Simulation summary

CoNiSi$_{2}$ (space group No. 26), (010) face, t$_{film}$ = 11.5 Å
functional: rev-vdW-DF2
work function: 4.48 eV

ordered WSi$_{1.5}$Ge$_{0.5}$ (space group No. 38), (010) face, t$_{film}$ = 6.9 Å
functional: DFT-r2SCAN
surface energy: 2.23 J/m2

2H-SnS2 (space group P-3m1), sheet, 1 layer
functional: PBEsol+D3(BJ)
electron affinity: 5.24 eV
measured: SnS2 (P-3m1): electron affinity 4.16 eV (single crystal, 300 K, slight surface contamination, possible band bending, XPS and IPES)

orthorhombic InLiSe$_{2}$
functional: HSE06@PBE
theoretical band gap: 2.51 eV
measured: band gap 2.86 eV (orthorhombic, direct)

ordered NbAs$_{0.5}$P$_{0.5}$ (space group No. 7)
functional: PET-OMAD-S (machine-learned potential)
volume: 16.4 Å³/atom

Pt$_{3}$S$_{2}$Se$_{8}$Zr$_{2}$ (space group No. 164), $\mathrm{Br_{S}}$ center, 1 out of 6
functional: PBE+D3(BJ)
substitution energy: 0.11 eV

Ce$_{2}$O$_{6}$Zr (space group No. 164), (10$\bar{1}$0) face, t$_{film}$ = 6.6 Å
functional: DFT-PBE
mean distance to the nearest neighbour: 2.117 Å
distance between the film's outermost nuclei: 5.509 Å
shortest distance between two atoms: 2.034 Å

ordered W$_{0.6}$Mo$_{0.4}$N (space group No. 187), neutral $\mathrm{V_{W}}$ center (site 2 of 2), supercell of 40 atoms
functional: DFT-PBEsol
mean outward shift of the defect site's first shell of neighbours: 0.027 Å
largest shift of a host atom: 0.150 Å